DFT-r2SCAN run on TiTcPtAl (F-43m) finished: electron DOS mass mde = 3.4 m₀, Nc at 300 K = 1.6e+20 cm^-3, energy of the next conduction band above the lowest one = 0.00 eV, mh* = 0.22 m₀, hole DOS mass mdh = 0.62 m₀, valence-band effective DOS at 300 K = 1.2e+19 cm^-3
DFT-r2SCAN run on KNO2 (Cm) finished: electron DOS mass mde = 15 m₀, Nc at 300 K = 1.5e+21 cm^-3, energy of the next conduction band above the lowest one = 2.89 eV, mh* = 4.2 m₀, hole DOS mass mdh = 6.9 m₀, valence-band effective DOS at 300 K = 4.5e+20 cm^-3
r2SCAN+rVV10 run on C3H4N2S (Pbca) finished: electron DOS mass mde = 2.9 m₀, Nc at 300 K = 1.2e+20 cm^-3, energy of the next conduction band above the lowest one = 0.00 eV, mh* = 5.4 m₀, hole DOS mass mdh = 4.9 m₀, valence-band effective DOS at 300 K = 2.7e+20 cm^-3
r2SCAN+U run on MgCo₅(P₂O₇)₄ (P1̄) finished: electron DOS mass mde = 15 m₀, Nc at 300 K = 1.4e+21 cm^-3, energy distance to the next-lowest conduction band with the same spin orientation = 0.35 eV, hole DOS mass mdh = 12 m₀, valence-band effective DOS at 300 K = 1.1e+21 cm^-3, E(VB) − E(VB−1) in the spin channel of the valence-band maximum = 0.41 eV
DFT-r2SCAN run on BaAlH₄I (C2/m) finished: electron DOS mass mde = 0.79 m₀, Nc at 300 K = 1.8e+19 cm^-3, energy of the next conduction band above the lowest one = 1.16 eV, mh* = 1.5 m₀, hole DOS mass mdh = 2.7 m₀, valence-band effective DOS at 300 K = 1.1e+20 cm^-3
r2SCAN+U run on FeTi₂O₅ (iron dititanate) (Cmcm) finished: electron DOS mass mde = 5.0 m₀, Nc at 300 K = 2.8e+20 cm^-3, energy distance to the next-lowest conduction band with the same spin orientation = 0.02 eV, mh* = 24 m₀, hole DOS mass mdh = 12 m₀, valence-band effective DOS at 300 K = 9.9e+20 cm^-3
r2SCAN+U run on rubidium copper nickel fluoride (Rb₂Cu₂NiF₆) (C2/m) finished: electron DOS mass mde = 0.75 m₀, Nc at 300 K = 1.6e+19 cm^-3, energy distance to the next-lowest conduction band with the same spin orientation = 0.81 eV, mh* = 5.7 m₀, hole DOS mass mdh = 9.3 m₀, valence-band effective DOS at 300 K = 7.2e+20 cm^-3
DFT-r2SCAN run on copper zinc oxide (Cu₂ZnO₄) (Pbcm) finished: electron DOS mass mde = 2.2 m₀, Nc at 300 K = 8.1e+19 cm^-3, energy of the next conduction band above the lowest one = 0.40 eV, mh* = 2.7 m₀, hole DOS mass mdh = 5.8 m₀, valence-band effective DOS at 300 K = 3.5e+20 cm^-3
DFT-r2SCAN run on BeAl₂O₄ (beryllium aluminate) (Pnma) finished: electron DOS mass mde = 0.44 m₀, Nc at 300 K = 7.2e+18 cm^-3, energy of the next conduction band above the lowest one = 1.70 eV, mh* = 1.8 m₀, hole DOS mass mdh = 2.5 m₀, valence-band effective DOS at 300 K = 9.9e+19 cm^-3
r2SCAN+rVV10 run on SnS (P4/m) finished: electron DOS mass mde = 1.3 m₀, Nc at 300 K = 3.9e+19 cm^-3, energy of the next conduction band above the lowest one = 0.62 eV, mh* = 2.1 m₀, hole DOS mass mdh = 3.2 m₀, valence-band effective DOS at 300 K = 1.4e+20 cm^-3 [expt.: SnS (orthorhombic, Pnma): hole mass 0.95 m_e (density-of-states)]
r2SCAN+rVV10 run on potassium cerium actinium sulfide (K₃Ce₂AcS₆) (C2/m) finished: electron DOS mass mde = 7.8 m₀, Nc at 300 K = 5.5e+20 cm^-3, energy distance to the next-lowest conduction band with the same spin orientation = 0.00 eV, hole DOS mass mdh = 31 m₀, valence-band effective DOS at 300 K = 4.3e+21 cm^-3, E(VB) − E(VB−1) in the spin channel of the valence-band maximum = 2.05 eV
r2SCAN+U run on Li2CrTiO4 (Pnma) finished: electron DOS mass mde = 1.2 m₀, Nc at 300 K = 3.5e+19 cm^-3, energy distance to the next-lowest conduction band with the same spin orientation = 0.04 eV, spin splitting between the conduction band edges = 0.55 eV, mh* = 4.7 m₀, hole DOS mass mdh = 4.6 m₀
DFT-r2SCAN run on BiSc(BO₃)₂ (R3̄) finished: electron DOS mass mde = 2.6 m₀, Nc at 300 K = 1.1e+20 cm^-3, energy of the next conduction band above the lowest one = 0.38 eV, mh* = 2.1 m₀, hole DOS mass mdh = 7.0 m₀, valence-band effective DOS at 300 K = 4.6e+20 cm^-3
r2SCAN+U run on nickel vanadium fluoride (NiVF₆) (P1̄) finished: electron DOS mass mde = 22 m₀, Nc at 300 K = 2.5e+21 cm^-3, energy distance to the next-lowest conduction band with the same spin orientation = 0.00 eV, mh* = 20 m₀, hole DOS mass mdh = 12 m₀, valence-band effective DOS at 300 K = 1e+21 cm^-3
r2SCAN+rVV10 run on C₈H₂₀F₄O₄Te (P2₁) finished: electron DOS mass mde = 16 m₀, Nc at 300 K = 1.6e+21 cm^-3, energy of the next conduction band above the lowest one = 0.00 eV, mh* = 14 m₀, hole DOS mass mdh = 9.5 m₀, valence-band effective DOS at 300 K = 7.3e+20 cm^-3
DFT-r2SCAN run on Sr₂AuO₂Cl (R3̄m) finished: electron DOS mass mde = 2.5 m₀, Nc at 300 K = 1e+20 cm^-3, energy of the next conduction band above the lowest one = 1.94 eV, mh* = 10 m₀, hole DOS mass mdh = 20 m₀, valence-band effective DOS at 300 K = 2.2e+21 cm^-3
DFT-r2SCAN run on K₂(ClF₄)(HF₂) (P1̄) finished: electron DOS mass mde = 14 m₀, Nc at 300 K = 1.3e+21 cm^-3, energy of the next conduction band above the lowest one = 0.08 eV, mh* = 9.9 m₀, hole DOS mass mdh = 8.2 m₀, valence-band effective DOS at 300 K = 5.8e+20 cm^-3
r2SCAN+rVV10 run on Ba3LaInSe6 (R-3c) finished: electron DOS mass mde = 0.36 m₀, Nc at 300 K = 5.4e+18 cm^-3, energy of the next conduction band above the lowest one = 0.59 eV, mh* = 1.7 m₀, hole DOS mass mdh = 4.1 m₀, valence-band effective DOS at 300 K = 2.1e+20 cm^-3
r2SCAN+U run on Na2UF6 (P321) finished: electron DOS mass mde = 35 m₀, Nc at 300 K = 5.2e+21 cm^-3, energy distance to the next-lowest conduction band with the same spin orientation = 0.10 eV, hole DOS mass mdh = 41 m₀, valence-band effective DOS at 300 K = 6.5e+21 cm^-3, E(VB) − E(VB−1) in the spin channel of the valence-band maximum = 0.08 eV
DFT-r2SCAN run on potassium lithium titanium fluoride (KLiTiF₆) (P312) finished: electron DOS mass mde = 37 m₀, Nc at 300 K = 5.6e+21 cm^-3, energy of the next conduction band above the lowest one = 0.02 eV, mh* = 38 m₀, hole DOS mass mdh = 42 m₀, valence-band effective DOS at 300 K = 6.8e+21 cm^-3
DFT-r2SCAN run on sodium aluminum phosphide (NaAlP) (C2/m) finished: electron DOS mass mde = 0.97 m₀, Nc at 300 K = 2.4e+19 cm^-3, energy of the next conduction band above the lowest one = 0.95 eV, mh* = 0.78 m₀, hole DOS mass mdh = 1.3 m₀, valence-band effective DOS at 300 K = 3.8e+19 cm^-3
r2SCAN+rVV10 run on C₁₈H₁₄O (P1̄) finished: electron DOS mass mde = 11 m₀, Nc at 300 K = 9e+20 cm^-3, energy of the next conduction band above the lowest one = 0.00 eV, mh* = 7.6 m₀, hole DOS mass mdh = 6.6 m₀, valence-band effective DOS at 300 K = 4.3e+20 cm^-3
r2SCAN+U run on sodium gallium vanadium fluoride (Na₂GaVF₈) (Cmmm) finished: electron DOS mass mde = 30 m₀, Nc at 300 K = 4.2e+21 cm^-3, energy distance to the next-lowest conduction band with the same spin orientation = 1.67 eV, spin splitting between the conduction band edges = 1.26 eV, hole DOS mass mdh = 14 m₀, valence-band effective DOS at 300 K = 1.4e+21 cm^-3
DFT-r2SCAN run on cesium barium mercury fluoride (Cs₂BaHgF₆) (Fm3̄m) finished: electron DOS mass mde = 0.66 m₀, Nc at 300 K = 1.4e+19 cm^-3, energy of the next conduction band above the lowest one = 2.90 eV, mh* = 1.5 m₀, hole DOS mass mdh = 12 m₀, valence-band effective DOS at 300 K = 1e+21 cm^-3
r2SCAN+rVV10 run on Sr₃GeS₄ (Pmmm) finished: electron DOS mass mde = 1.2 m₀, Nc at 300 K = 3.4e+19 cm^-3, energy of the next conduction band above the lowest one = 1.51 eV, mh* = 0.57 m₀, hole DOS mass mdh = 2.3 m₀, valence-band effective DOS at 300 K = 8.9e+19 cm^-3
DFT-r2SCAN run on Ba5Au2O8 (I4/mmm) finished: electron DOS mass mde = 0.65 m₀, Nc at 300 K = 1.3e+19 cm^-3, energy of the next conduction band above the lowest one = 0.82 eV, mh* = 2.1 m₀, hole DOS mass mdh = 2.6 m₀, valence-band effective DOS at 300 K = 1e+20 cm^-3
DFT-r2SCAN run on strontium cadmium oxide (Sr₃CdO₄) (Cmmm) finished: electron DOS mass mde = 0.33 m₀, Nc at 300 K = 4.8e+18 cm^-3, energy of the next conduction band above the lowest one = 1.63 eV, mh* = 1.5 m₀, hole DOS mass mdh = 5.5 m₀, valence-band effective DOS at 300 K = 3.2e+20 cm^-3
DFT-r2SCAN run on Cs₂Pb₂Si₂O₇ (P3̄m1) finished: electron DOS mass mde = 1.1 m₀, Nc at 300 K = 2.9e+19 cm^-3, energy of the next conduction band above the lowest one = 1.70 eV, mh* = 5.9 m₀, hole DOS mass mdh = 16 m₀, valence-band effective DOS at 300 K = 1.6e+21 cm^-3
DFT-r2SCAN run on magnesium cadmium oxide (MgCd₄O₅) (I4̄) finished: electron DOS mass mde = 0.16 m₀, Nc at 300 K = 1.6e+18 cm^-3, mh* = 2.3 m₀, hole DOS mass mdh = 4.6 m₀, valence-band effective DOS at 300 K = 2.5e+20 cm^-3, valence-band separation Ev1 − Ev2 = 0.00 eV
r2SCAN+rVV10 run on BaSrSbI (R3m) finished: electron DOS mass mde = 1.4 m₀, Nc at 300 K = 4.1e+19 cm^-3, energy of the next conduction band above the lowest one = 1.14 eV, mh* = 4.0 m₀, hole DOS mass mdh = 7.3 m₀, valence-band effective DOS at 300 K = 4.9e+20 cm^-3
r2SCAN+U run on Li3MnF5 (P-1) finished: electron DOS mass mde = 0.56 m₀, Nc at 300 K = 1.1e+19 cm^-3, energy distance to the next-lowest conduction band with the same spin orientation = 0.58 eV, spin splitting between the conduction band edges = 0.04 eV, hole DOS mass mdh = 15 m₀, valence-band effective DOS at 300 K = 1.5e+21 cm^-3
r2SCAN+rVV10 run on lanthanum yttrium sulfide (La₃YS₆) (R3̄) finished: electron DOS mass mde = 6.2 m₀, Nc at 300 K = 3.9e+20 cm^-3, energy of the next conduction band above the lowest one = 0.00 eV, mh* = 2.2 m₀, hole DOS mass mdh = 3.5 m₀, valence-band effective DOS at 300 K = 1.6e+20 cm^-3